| Formula | Symmetry | System | Functional | Strain energy [meV atom⁻¹] | Average in-plane stress (tensile positive) [GPa] |
|---|---|---|---|---|---|
| Ta5W2 intermetallic | C2/m, monoclinic | ε_biax = -1.5% in the (001) plane, all other strains zero | PET-OMat-S (machine-learned potential) | 11.65 | -7.322 |
| PbSnS2 | Amm2 | -1% biaxial strain in the (001) plane | LDA | 2.250 | -1.504 |